DFT results

Within OFR2, orthorhombic Hf2MoPtSi2 [Pmn21, orthorhombic] is found to have an electronic density of states near the Fermi level (within about 0.4 eV) of 0.547 states/eV per atom.
tetragonal Nb2VRh [P42/mmc, tetragonal] was studied in DFT-HSE06, where its electronic density of states near the Fermi level (within about 0.4 eV) equals 0.618 states/eV per atom.
Within vdW-DF-cx, H-phase Ti2AlC is found to have an electronic density of states near the Fermi level (within about 0.4 eV) of 0.400 states/eV per atom.
Within DFT (LDA), the point defect Zr_{W} (site 1 of 3) in hexagonal W5Mo2C7 [P-6m2, hexagonal] (20% Zr doping) is found to have an electronic density of states near the Fermi level (within about 0.4 eV) of 0.306 states/eV per atom.
Within DFT-HSE06, the point defect Sc_{i}^{0} in hexagonal ScPt2Sn [P63/mmc, hexagonal] (32-atom simulation cell) is found to have an electronic density of states near the Fermi level (within about 0.4 eV) of 0.226 states/eV per atom.
tetragonal Co2ZrSi2 [I4/mmm, tetragonal] was studied in HSEsol, where its electronic density of states near the Fermi level (within about 0.4 eV) equals 0.292 states/eV per atom.
The point defect Cd_{Al} (13-fold site) in rhombohedral LaIr2PdAl4 [R-3m, rhombohedral] (site fraction 1/16) was studied in DFT-PBEsol, where its electronic density of states near the Fermi level (within about 0.4 eV) equals 0.410 states/eV per atom.
The point defect Ni_{Zn}^{0} in tetragonal LaNi4Zn2 [I4/mmm, tetragonal] (28-atom simulation cell) was studied in BEEF-vdW, where its electronic density of states near the Fermi level (within about 0.4 eV) equals 0.904 states/eV per atom.
monoclinic Ta7Se12 [C2/m, monoclinic] was studied in rVV10, where its electronic density of states near the Fermi level (within about 0.4 eV) equals 0.540 states/eV per atom.
The point defect Au_{Pd} in tetragonal ScPdNi2 [P4/mmm, tetragonal] (site fraction 1/8) was studied in EV93, where its electronic density of states near the Fermi level (within about 0.4 eV) equals 0.831 states/eV per atom and its maximum site-projected spin moment equals 0.245 μB.
The point defect Li_{Zn} in tetragonal Rh3Zn [I4/mmm, tetragonal] (site fraction 1/8) was studied in DFT-PBEsol, where its electronic density of states near the Fermi level (within about 0.4 eV) equals 0.890 states/eV per atom.
The point defect Ge_{C} (next to 3 Nb and 3 V) in rhombohedral V2NbTa2C5 [R-3m, rhombohedral] (site fraction 1/20) was studied in DFT-PBEsol (remark: doubtful: the cells may differ in a second way, such as a distortion that only some of them made, so their differences needn't come from the stated change), where its electronic density of states near the Fermi level (within about 0.4 eV) equals 0.366 states/eV per atom.
Within DFT (LDA), orthorhombic MoNi5 [Cmmm, orthorhombic] is found to have an electronic density of states near the Fermi level (within about 0.4 eV) of 1.068 states/eV per atom.
monoclinic Sc2Mn2CoAl [C2/m, monoclinic] was studied in DFT-r2SCAN, where its electronic density of states near the Fermi level (within about 0.4 eV) equals 0.909 states/eV per atom, its spin polarisation near the Fermi level equals -16.68 % and its maximum site-projected spin moment equals 2.100 μB.
tetragonal Y2Au3AgGa4 [P-4m2, tetragonal] was studied in DFT-HSE06, where its electronic density of states near the Fermi level (within about 0.4 eV) equals 0.384 states/eV per atom.
Within DFT-HSE06, orthorhombic Ta4W3Ir [Pmmm, orthorhombic] is found to have an electronic density of states near the Fermi level (within about 0.4 eV) of 0.408 states/eV per atom.